DFT (r2SCAN) predicts that Pb8S5SeTe2 (P2/m) (+3% [001] uniaxial strain) has an energy difference ΔE with respect to the unstrained lattice of 4.099 meV atom⁻¹ and a tension-positive uniaxial stress of 1.569 GPa. PET-OMat-S (machine-learned potential) gives NpSn3 (Pm-3m) (+3% biaxial strain in the (001) plane) an energy difference ΔE with respect to the unstrained lattice of 5.105 meV atom⁻¹ and a ⟨σ∥⟩ (tension positive) of 1.531 GPa.